Task: estimate the ωB97X-D3(BJ) result for the activated complex in the gas-phase protolytic reaction between Ga(CH3)2F and HF that yields Ga(CH3)F2 and CH4 (singlet PES).
Answer: forming H–C bond length 1.45 Å and H–C Mayer bond order (forming bond) 0.40

Q: What does ωB97X-D3(BJ) give for the transition state of the gas-phase protolysis InCp + CH3C(O)OH → In(CH3C(O)O) + CpH (singlet PES)?
A: The forming H–C bond length is 1.40 Å and the H–C Mayer bond order (forming bond) is 0.46.